Calculations on K2Li3CuS3 [Imm2] with r2SCAN yield a net magnetic moment of 0.0 μB/atom. Calculations on LiTlTe [Pnma] with r²SCAN+rVV10 yield a net magnetic moment of 0.0 μB/atom. Calculations on Zn2GaPN4 [Pc] with r²SCANh yield a net magnetic moment of 0.0 μB/atom. With r2SCAN, we obtain for Ti3PdPt2Sn3 [Imm2] a net magnetic moment of 0.0 μB/atom. With r²SCAN+U+rVV10, we obtain for FeWCl5 [C2/m] a net magnetic moment of 0.0 μB/atom. With r2SCAN, we obtain for MgMnAlH6 [F-43m] a net magnetic moment of 0.0 μB/atom. Calculations on HfMoO4(TeO3) [P3] with r²SCAN+D4 yield a net magnetic moment of 0.0 μB/atom. Calculations on Li4SeS2 [Cm] with r2SCAN yield a net magnetic moment of 0.0 μB/atom. With r²SCAN+U+rVV10, we obtain for CrVO3(OH) [Pm] a net magnetic moment of 0.6 μB/atom. With r2SCAN, we obtain for K2PH2 [Imm2] a net magnetic moment of 0.0 μB/atom. With r²SCAN+U, we obtain for CoOF [P42/m] a net magnetic moment of 0.0 μB/atom. With r2SCAN, we obtain for UIrGe [P-62m] a net magnetic moment of 0.7 μB/atom. With HSE06, we obtain for lithium fluoride [Fm-3m] a net magnetic moment of 0.0 μB/atom. With r²SCAN+rVV10, we obtain for Ta2Nb2O5F10 [Imm2] a net magnetic moment of 0.0 μB/atom. With PBE, we obtain for Ca2Er2Mg3 [I4/mmm] (remark: 4f moments left out) a net magnetic moment of 0.0 μB/atom. Calculations on defect wurtzite C2HN3 with r2SCAN yield a net magnetic moment of 0.0 μB/atom. With r2SCAN, we obtain for ZrAl4 [P4/nmm] a net magnetic moment of 0.0 μB/atom. With r²SCAN+rVV10, we obtain for ordered Mg0.75Zn0.25Se [P-43m] a net magnetic moment of 0.0 μB/atom. Calculations on Ca3La2Sb4 [P63/mcm] with r²SCAN+rVV10 yield a net magnetic moment of 0.0 μB/atom. Calculations on lithium borofluoride [P4/n] with r²SCAN+rVV10 yield a net magnetic moment of 0.0 μB/atom. Calculations on PrThSbS [P63mc] with r²SCAN+rVV10 (remark: 4f moments left out) yield a net magnetic moment of 0.0 μB/atom. With r2SCAN, we obtain for Cs2NaGaF6 [Fm-3m] a net magnetic moment of 0.0 μB/atom. Calculations on sodium magnesium trifluoride [R3c] with r²SCAN+U yield a net magnetic moment of 0.0 μB/atom. With r2SCAN, we obtain for PaRuH3 [Cmcm] a net magnetic moment of 0.2 μB/atom.